Simulation summary

a-InGaZnO₄ (low density, 4.75 g/cc), hydroxyl's O at interstitial H (charge +1) by LAK with a full core hole on r2SCAN geometries (remark: such values missed their lab check; a learned potential made the glass; some sites include a lasting rearrangement of the glass) -> shift of the onset of the O K-edge absorption (relative to the same atom without the defect, mean over the 3 sites where it's bonded to 2 In) 1.99 eV, shift of the onset of the O K-edge absorption (relative to the same atom without the defect, mean over the 3 sites where it's bonded to 2 In and 1 Zn) 2.14 eV, shift of the onset of the O K-edge absorption (relative to the same atom without the defect, mean over the 6 sites where it's bonded to 1 In and 2 Zn) 2.00 eV, shift of the centroid of the O K-edge absorption (relative to the same atom without the defect, mean over 16 sites) 0.81 eV, shift of the centroid of the O K-edge absorption (relative to the same atom without the defect, lowest of 16 sites) 0.49 eV, shift of the centroid of the O K-edge absorption (relative to the same atom without the defect, highest of 16 sites) 1.36 eV